Calculated properties

TaMn2Fe6 (space group Cmc21), (100) surface; r2SCAN meta-GGA; surface energy: 2.17 J m-2
Co1 Fe1 P1 (space group P-62m, hexagonal); OFR2; largest atom-resolved magnetic moment: 1.86 μB; saturation magnetisation μ_0M_s: 0.77 T; abs((N_↑ − N_↓)/(N_↑ + N_↓)) at E_F: 46 %; FM stabilisation energy against the most favourable competing order: 51 meV per magnetic atom